Calculated properties

Within DFT-r2SCAN, the I_Se defect (site 1 of 2) in monoclinic Zr₆C₂NSe₃ (C2/m, monoclinic) (substitution level 1/9) is found to have a substitutional energy of 2.57 eV.
The Bi_Ni defect in tetragonal nickel aluminum oxide NiAl₂O₄ (I4₁/amd, tetragonal) (substitution level 1/4) was studied in SCAN+rVV10 (remark: doubtful: it includes the strain energy of another functional's geometry), where its substitutional energy equals 0.92 eV.
The Ge_Al defect in hexagonal Mg₆ZnAl intermetallic (P6̄m2, hexagonal) (substitution level 1/6) was studied in r2SCAN+SOC (remark: doubtful: it includes the strain energy of another functional's geometry), where its substitutional energy equals -0.31 eV.
The N_S defect (next to 2 Mo and 1 Ta) in a sheet of TaMoS₂Se₂ (substitution level 1/12) was studied in DFT-HSE06, where its substitutional energy equals 1.85 eV.
Within r2SCAN+SOC, the P_S defect in hexagonal Hf₄SeS (P6̄m2, hexagonal) (substitution level 1/4) (remark: doubtful: it includes the strain energy of another functional's geometry) is found to have a substitutional energy of 0.54 eV.
Eu substituting for Ba in BaSi2 (P4332) (1 in 8) was studied in DFT-PBEsol, where its substitutional energy equals -0.03 eV.
S substituting for F (3-fold site) in LiSr3Be3B3O9F4 (R3m) (1 in 8) was studied in DFT-HSE06 (remark: doubtful: it includes the strain energy of another functional's geometry), where its substitutional energy equals 7.57 eV.
Bi substituting for Cu in Sr2CuSi2O7 (P-421m) (1 in 4) was studied in DFT-PBEsol, where its substitutional energy equals -0.90 eV.